{"compound": "rhombohedral WSrBa2O6", "space_group": "#148", "method": "r²SCAN+rVV10", "magnetic moment [μB/atom]": 0.00}
{"compound": "orthorhombic AgTmCa2Te4", "space_group": "#65", "method": "HSEsol", "formation energy [eV/atom]": -1.42}
{"compound": "monoclinic FeCs2H5", "space_group": "#8", "method": "HSE06", "calculated least direct gap [eV]": 2.34}
{"compound": "orthorhombic Bi2MgBaK2", "space_group": "#26", "method": "HSE06", "calculated band gap [eV]": 0.55}